At the r2SCAN level, NaCaAs in Pnma, #62 shows a volume of 26.4 Å3/atom.

At the r2SCAN+rVV10 level, ScSiTe in P-6m2 shows a formation energy per atom of -0.74 eV atom⁻¹.

At the r2SCAN, for the best-conducting or the mean polarisation level, Lu3B2N2 in R-3m shows a ħω_p of the lowest plasmon (most conductive polarisation or polarisation average) of 17.88 eV.

According to r2SCAN+rVV10, Sn<sub>2</sub>P<sub>2</sub>S<sub>6</sub> in R-3, #148 (remark: or more) has an effective electron mass m<sub>n</sub>* in the direction of largest mass of 50 m0.

At the PBE, from the optical spectrum level, LiMgPd2Sb2 in P-4m2 (wavelength: 633, thickness: 10) shows a plasma frequency ω<sub>p</sub> of the free electrons of 6.30 eV.

At the G0W0 from r2SCAN (with r2SCAN's spin-orbit coupling added) level, FrLi(N<sub>3</sub>)<sub>2</sub> in I-42d, #122 shows a calculated minimum direct band gap (G0W0+SOC) of 7.62 eV and a lowest direct bandgap relative to the fundamental bandgap (one-shot GW with spin-orbit interaction) of 0.06 eV.

According to r2SCAN, from the optical spectrum, RbPt2B2 in C2/m has a plasma frequency ω<sub>p</sub> of the free electrons of 3.38 eV.

According to r2SCAN+rVV10, Na<sub>16</sub>In<sub>2</sub>S<sub>7</sub> in P4/mmm, #123 has a volume of 23.3 Å3/atom.